DFT results

BaSr2Cu (space group R-3m, No. 166), (11-20)-oriented surface, slab thickness = 6.5 Å by MS1 (remark: doubtful: it includes the strain energy of another functional's geometry) => surface energy 0.44 J/m^2
Bi3PS3 (space group P21/m, No. 11), (010)-oriented surface, slab thickness = 8.1 Å by r2SCAN meta-GGA (remark: doubtful: it includes the strain energy of another functional's geometry) => surface energy 0.28 J/m^2
Be2ZnTe3 (space group Cc, No. 9), (010)-oriented surface, slab thickness = 12.2 Å by r2SCAN meta-GGA => surface energy 0.39 J/m^2
NaLi2AgI4 (space group I-42m, No. 121), (100)-oriented surface, slab thickness = 6.6 Å by PET-MAD-S 1.6+D3(BJ) (machine-learned potential) => surface energy 0.39 J/m^2
Ag3AsS4 (space group Pmn21), (100) surface, 3.9 Å film by MS0 (remark: doubtful: it includes the strain energy of another functional's geometry) => surface energy 0.33 J/m^2
Ca2Pt2Sn (space group Immm, No. 71), (100)-oriented surface, slab thickness = 8.9 Å by N12 (remark: doubtful: it includes the strain energy of another functional's geometry) => surface energy 0.98 J/m^2
LaPtGa2 (space group Cmcm, No. 63), (100)-oriented surface, slab thickness = 8.7 Å by DFT (PBEsol) => surface energy 1.25 J/m^2
Sr2P2O7 (space group C2/m, No. 12), (110)-oriented surface, slab thickness = 17.0 Å by DFT (PBEsol) => surface energy 0.51 J/m^2
CsSnS3 (space group P-1), (110) surface, 10.8 Å film by HSE06 hybrid DFT => surface energy 0.14 J/m^2
CdZn3S3Te (space group Cm, No. 8), (010)-oriented surface, slab thickness = 9.9 Å by BEEF-vdW (remark: doubtful: it includes the strain energy of another functional's geometry) => surface energy 0.17 J/m^2
Ti6Al2O (space group P-3m1), (0001) surface, 13.9 Å film by vdW-DF-C09 (remark: doubtful: it includes the strain energy of another functional's geometry) => surface energy 2.66 J/m^2
Y6Au5Sn (space group Cmmm, No. 65), (010)-oriented surface, slab thickness = 7.6 Å by PET-OMat-S (machine-learned potential) => surface energy 0.90 J/m^2
Bi2Pd (space group Fm-3m), (110) surface, 7.2 Å film by PET-MAD-S 1.6 (machine-learned potential) => surface energy 0.45 J/m^2
InGa3PSb3 (space group P1, No. 1), (010)-oriented surface, slab thickness = 6.4 Å by r2SCAN meta-GGA => surface energy 0.53 J/m^2
MoFe4 (space group I4/mmm), (101) surface, 8.4 Å film by DFT (PBEsol) => surface energy 3.05 J/m^2
La2NiGa6 (space group Fm-3m, No. 225), (110)-oriented surface, slab thickness = 9.4 Å by DFT (PBEsol) => surface energy 1.19 J/m^2
Ti2NbSb (space group P4/mmm), (110) surface, 12.2 Å film by rev-vdW-DF2 (remark: doubtful: it includes the strain energy of another functional's geometry) => surface energy 1.56 J/m^2
Y5Te (space group P4/mmm, No. 123), (110)-oriented surface, slab thickness = 10.7 Å by DFT (PBEsol) => surface energy 0.90 J/m^2
galena (PbS) (space group Fm-3m, No. 225), (110)-oriented surface, slab thickness = 6.3 Å by MACE-MPA-0 (machine-learned potential) => surface energy 0.48 J/m^2
La3V2N6 (space group I4/mmm, No. 139), (101)-oriented surface, slab thickness = 7.6 Å by r²SCAN+SOC (remark: doubtful: it includes the strain energy of another functional's geometry) => surface energy 1.30 J/m^2
Ti3TaNb (space group C2/m, No. 12), (110)-oriented surface, slab thickness = 12.8 Å by DFT (PBEsol) => surface energy 2.26 J/m^2
Co2NiCu2 (space group I4mm), (110) surface, 3.5 Å film by vdW-DF-cx (remark: doubtful: it includes the strain energy of another functional's geometry) => surface energy 2.76 J/m^2
NiCuSb2 (space group P-3m1, No. 164), (10-10)-oriented surface, slab thickness = 14.0 Å by PET-MAD-S 1.6 (machine-learned potential) => surface energy 0.78 J/m^2
UPb2 (space group Cmmm, No. 65), (100)-oriented surface, slab thickness = 4.5 Å by DFT (PBEsol) => surface energy 0.72 J/m^2